Computed values

| formula | system | functional | shortest Ru–C bond length [Å] | longest Ru–C bond [Å] | vertical position with respect to the top non-H surface atom prior to adsorption [Å] |
|---|---|---|---|---|---|
| Ru(0001) with 1 ML of H in fcc sites | Ru atom (in a molecule with no bond to the surface; bonded to 10 C) of intact adsorbed Ru(EtCp)2, coverage 0.99 per nm² | r²SCAN+rVV10 | 2.18 | 2.19 | 5.1 |
| bare MgO(100) | Ru atom (in a molecule with no bond to the surface; bonded to 10 C) of intact adsorbed Ru(EtCp)2, coverage 0.71 per nm² | r²SCAN+rVV10 | 2.17 | 2.20 | 4.2 |
| β-Si3N4(0001) with 6.0 NH2 and 6.0 NH per nm² | Ru atom (in a molecule with no bond to the surface; bonded to 10 C) of intact adsorbed (2,4-dimethylpentadienyl)(ethylcyclopentadienyl)ruthenium, coverage 0.67 per nm² | r²SCAN+rVV10 | 2.15 | 2.22 | 3.7 |